Calculated properties

r2SCAN on HSE06 geometries run on rutile titanium dioxide [P4_2/mnm, No. 136], substitutional vanadium on the Ti site, charge -1, spin 1, about D2h symmetry, nucleus: Ti with 6 O at 1.93 to 2.00 Å, 3.57 Å from the atom with the most spin, mean of 4 alike (remark: not checked against measurements) finished: quadrupole coupling eQVzz/h of ⁴⁷Ti = -19.3 MHz